Simulation summary

The (11-20) surface of NaSr2Ta3O9 (P-3m1) was studied in r2SCAN meta-GGA, where its γ_surf equals 1.36 J m-2.
A (105)-oriented surface of Fe3Pt2 intermetallic (#139) was studied in r2SCAN meta-GGA, where its non-dissociative H2S adsorption energy with the r2SCAN functional equals -0.62 eV.
Bi2SeS2 (Pnma) was studied in r2SCAN+rVV10, where its density ρ equals 7.00 g/cm^3, its energy relative to competing phases equals 13 meV per atom and its crystal binding energy relative to isolated atoms equals 3.23 eV atom⁻¹.
orthorhombic BiSbSe3 (#62) was studied in r2SCAN+rVV10, where its density ρ equals 6.67 g/cm^3, its energy relative to competing phases equals 10 meV per atom and its crystal binding energy relative to isolated atoms equals 3.04 eV atom⁻¹.
Within r2SCAN meta-GGA, scandium gallium ruthenium oxide (Sc11Ga20RuO48) (#1) is found to have a volume per atom of 10.7 A^3/atom.
Within r2SCAN+rVV10, ordered Cd0.875Zn0.125Te (#216) is found to have a density ρ of 5.76 g/cm^3, an energy relative to competing phases of 7 meV per atom and a crystal binding energy relative to isolated atoms of 2.45 eV atom⁻¹.
Within r2SCAN+rVV10, KTbSe4 (P4/nbm) (remark: 4f moments left out) is found to have a net spin moment of 0.00 μB/atom.
ordered Sr1.5Ca1.5Ru2O7 (#1) was studied in r2SCAN meta-GGA (remark: the magnetic order is undecided), where its largest atom-resolved magnetic moment equals 1.20 μ_B, its spontaneous magnetization equals 0.31 T, its magnitude of the spin polarization at the Fermi level equals 100 % and its energy of the lowest non-ferromagnetic order relative to the ferromagnetic state equals 0.0 meV per magnetic atom.
Within r2SCAN meta-GGA, europium indium oxide (Eu3InO) (#221) (remark: the magnetic order is undecided) is found to have a net spin moment of 0.00 μB/atom.
Within r2SCAN meta-GGA, Lu5C2Cl9 (#2) is found to have a net spin moment of 0.00 μB/atom.
Within r2SCAN meta-GGA, the (0001) surface of Gd2Al3 (R-3m) is found to have a non-dissociative H2O adsorption energy with the r2SCAN functional of -0.85 eV.
molybdenum(III) oxide (#167) was studied in r2SCAN+U, where its OH* binding free energy ΔG_OH equals -0.50 eV, its overpotential for the oxygen evolution reaction (OER) equals 1.99 V, its ΔG(OH* → O*) equals 0.02 eV and its unsigned offset of the step free energy ΔG(OH → O) from 1.6 eV equals 1.58 eV.
Within r2SCAN meta-GGA, the (110) surface of PrNi2Bi2 (P4/nmm) (no spin) is found to have an E_vac − EF of 3.74 eV.
The (111) surface of LaCu2Sn2 (P4/nmm) was studied in r2SCAN meta-GGA, where its E_vac − EF equals 3.87 eV.
Within evGW0, CaZrGeO5 (P-1) is found to have a calculated band gap of 6.76 eV.
silver beryllium tin sulfide (Ag2BeSnS4) (#121) was studied in r2SCAN+rVV10, where its compression modulus equals 70 GPa.